{"compound": "clean Si(111)-2×2 with adatoms", "system": "band of the wag of PH2 bonded to Si (one mode per cell) at the reacting site after the step PH3(g) → PH2* + H* (at an adatom and the nearest rest atom (bare Si and bare Si)), 1.5 nm² cell", "method": "r2SCAN+rVV10", "remark": "not checked against measurements; this method's intensities are noisy on Si and Ge, and weak ones by twofold or more; the product may have lower forms", "surface-normal component of the infrared intensity per cell [km/mol]": 0.8}
{"compound": "a-SiO₂ terminated by OH at an areal density of 4.1 nm⁻²", "system": "band of the O-H stretch of hydrogen-bonded OH bonded to Si (the higher in wavenumber of 2 such; one mode per cell) at the reacting site before the step O-H* + O-SiCl3* → (O)2SiCl2* + HCl (earlier: SiCl4 binds at O-H and loses Cl as HCl), 1.5 nm² supercell", "method": "PBEsol", "remark": "not checked against measurements; one small patch, and a learned potential made the glass", "surface-normal component of the infrared intensity per cell [km/mol]": 36}
{"compound": "bare beta-Si₃N₄ (0001)", "system": "band of the scissor of CH2 bonded to C and N (mixed with the umbrella of CH3 bonded to N; the lower in wavenumber of 2 such; one mode per cell) at the reacting site after the step Hf(NEtMe)4 → Hf(NEtMe)3* + NEtMe*, 1.5 nm² supercell", "method": "rev-vdW-DF2", "remark": "not checked against measurements; the product may have lower forms", "surface-normal component of the infrared intensity per cell [km/mol]": 0.5}
{"compound": "a-Al₂O₃ terminated by OH at an areal density of 7.2 nm⁻²", "system": "band of the bend of OH bonded to two Al (the 3rd highest in wavenumber of 6 such; one mode per cell), 1.1 nm² supercell", "method": "PBEsol", "remark": "not checked against measurements; one small patch, and a learned potential made the glass", "surface-normal component of the infrared intensity per cell [km/mol]": 11}